First-principles data

[HSE06+D3] Cr3Si (#223): formation energy = -0.1 eV atom⁻¹ [observed: formation enthalpy -30 kcal/mol (298 K)]
[rev-vdW-DF2] Li6Rb5B11O22 (#5): formation energy = -2.5 eV atom⁻¹